At the DFT (r2SCAN) level, Pd2HfSn (space group Pmmn) shows a mean Pd Bader volume of 18.9 Å3, a mean Hf Bader volume of 13.6 Å3 and a mean Sn Bader volume of 19.1 Å3.

At the r²SCAN+rVV10 level, C8H20Cl5Hg2N (space group P-1) shows a mean N Bader volume of 7.2 Å3, a mean H Bader volume of 6.0 Å3, a mean Hg Bader volume of 22.7 Å3, a mean C Bader volume of 8.6 Å3 and a mean Cl Bader volume of 30.9 Å3.